formula, space group, functional, atomic volume [Å^3/atom]
InTiF5, Imm2, PET-MAD-S 1.6 (machine-learned potential), 18.8
VTeI, No. 11, PET-OMat-S+D3(BJ) (machine-learned potential), 27.2